DFT results

clean (110) surface of molybdenum, C atom (in C10H14CuO4; bonded to 3 H and C, and to Mo of the surface) of the adsorbed product of the step Cu(acac)2 → Cu(acac)* + acac*, coverage 0.89 per nm²
functional: r2SCAN on r2SCAN+rVV10 geometries
remark: the product may have lower forms
ground-state Bader charge of C: -0.11 e
Bader charge on C in the core-hole state, including the charge of the hole: -1.12 e
ΔN_Bader of the adsorbate (core-hole state minus ground state, overestimates charge transfer): 0.73

surface reaction SiBr2N(CH3)2(a) → N(CH3)2(a) + SiBr2(a) on ZrSi2(021) terminated by Si (cell with c < a < b)
functional: RPBE//rev-vdW-DF2
remark: not checked against measurements
ΔE_rxn (species adsorbed separately): -0.52 eV

solid Zr(C7H7)(C5H4Me) (C7H7 has SMILES C1=CC=C[CH-]C=C1), molecular crystal, space group P21/c, 4 formula units per primitive cell
functional: rev-vdW-DF2
remark: this method missed its lab check on differences between like compounds; probably too high, as the crystal has no thermal expansion or disorder; a very soft mode may overstate the entropy and pressure
sublimation entropy ΔS_sub at 298 K and 1 bar: 208 J/(mol K)

ZnO (P63mc) with Si on 2.78% of the Zn sites (1.2×10²¹ cm⁻³), periodic array of neutral dopants, at the undoped r2SCAN lattice, no spin-orbit coupling
functional: TASK on r2SCAN geometries
remark: not checked against measurements
free electrons per dopant: 2

boron nitride (F-43m), C_B at the (111) intrinsic stacking fault, charge +1
functional: DFT (r2SCAN)
Bader charge of C at the site nearest the fault plane: 1.10 e
d_min(C–X) at the site nearest the fault plane, X = any neighboring atom: 1.505 Å
QTAIM charge of C at a site remote from the fault: 1.10 e
C nearest-neighbour distance far from the fault plane: 1.506 Å

CCHC(O)CHCC/Rh(211)
functional: RPBE//rev-vdW-DF2
remark: the same calculation in rev-vdW-DF2 missed its lab check
formation energy relative to CH4(g), H2O(g) and H2(g): 9.00 eV

B4 zinc(II) oxide, substitutional Sb on the Zn site (SbZn), charge +3, no free-carrier scattering, 1e20 defects/cm³
functional: HSE06 (partly with r2SCAN force constants) + T-matrix and Boltzmann transport
remark: the same calculation in r2SCAN missed its lab check on dopants that give free carriers; the defect's scattering is probably a little low; the change in the bonds probably reaches beyond the atoms calculated; the longest shear waves are probably too slow
defect contribution to the mean phonon scattering rate at 0.5 THz: 0.15 ns⁻¹
defect contribution to the mean phonon scattering rate at 1 THz: 2.1 ns⁻¹

one N atom replacing one O atom in amorphous In-Ga oxide (In:Ga atomic ratio 2:1), at an O site originally bonded to In at 2.14 Å, In at 2.16 Å, In at 2.20 Å, In at 2.38 Å
functional: HISS
remark: a learned potential made the glass; not checked against measurements, and a related check on crystals missed; a single hole may be bound too weakly; one site in one model
U_eff: -0.56 eV

AlN(10-10), with one F on each top Al and one H on each top N, surface Al atom (bonded to 4 N; 2.4 Å below the surface's top heavy atom; one of 6 alike)
functional: HSE06 ΔSCF on r2SCAN+rVV10 geometries
remark: its lab check passed, but had no case like this
XPS chemical shift of Al 2p3/2 from the substrate component: 0.21 eV

bare monoclinic HfO2(-111) substrate, ordered monolayer of the thiol C6H5F9S (R-SH → RS* + H*, R = 1H,1H,2H,2H-perfluorohexyl, H* on a surface anion), 3.44 molecules per nm², 3 per cell
functional: BEEF-vdW on rev-vdW-DF2 geometries
remark: not checked against measurements; protons moved, so the layer isn't quite the equation's product
reaction energy per molecule relative to the uncoated surface and gas-phase molecules (negative = favorable): -1.43 eV

CHClI⁺ formation from gas-phase CHClBrI (e⁻ + CHClBrI → CHClI⁺ + Br + 2e⁻)
functional: B2GP-PLYP-D3(BJ)//ωB97X-D3(BJ)
remark: this method's mean absolute error is over its lab check's limit
thermochemical threshold E_th(0 K): 10.40 eV

gas-phase dissociative ionization e⁻ + SiF3(OtBu) → SiF3⁺ + OtBu + 2 e⁻
functional: ωB97M-V//ωB97X-D3(BJ)
remark: not checked against measurements
thermochemical threshold E_th(0 K): 14.55 eV

HfCp(NMe2)3 adsorbed on Ru(0001), with a full layer of H in fcc hollows, coverage 0.99 per nm², intact
functional: r2SCAN+rVV10
remark: at best metastable, as a reacted form is lower in r2SCAN+rVV10
surface deformation energy: 0.01 eV
adsorbate deformation energy: 0.18 eV
adsorbate-surface interaction energy E_int at the adsorbed geometry: -1.19 eV
nonlocal vdW term of the adsorption energy: -0.92 eV

zinc-blende AlP (F-43m), interstitial Ti
functional: hybrid DFT (HSE06)
remark: a lower state may be missing; this method missed its lab check on levels
photoluminescence linewidth at 300 K for recombination of a conduction-band electron with the defect in charge state +2: 0.25 eV

otherwise H-covered Si(001)-2×1, reaction SiH3CH3(g) → SiH3* + CH3* (dissociative adsorption) at the two atoms of one dimer (bare Si and bare Si), 2.36 nm² cell
functional: HSE06-D3(BJ)//r2SCAN+rVV10
remark: r2SCAN+rVV10 missed its lab check on barriers
E_a (relative to the adsorbed state): 1.32 eV
transition state energy with respect to the isolated reactants: 0.71 eV
E_a,rev: 3.20 eV
overall activation energy, largest rise from any state to a later one: 1.32 eV

the intermediate in the aqueous cleavage of the Zr-O bond of Zr(OH)3-OZr(OH)3 (a cluster model of ZrO2) by HF, 3 further explicit waters, etchant at 1 mol/L, a path on which the metal first binds the new group; at this point: with the bond whole and a new group other than water on the metal
functional: ωB97M-V/SMD//B3LYP-D4
Wiberg index of the scissile Zr–O bond to the leaving group: 0.48
charge of the central Zr in Knizia's intrinsic atomic orbital scheme: 1.77 e
intrinsic atomic orbital (IAO) charge of the departing oxygen: -0.84 e
Wiberg bond index of the newly formed Zr–F bond: 0.64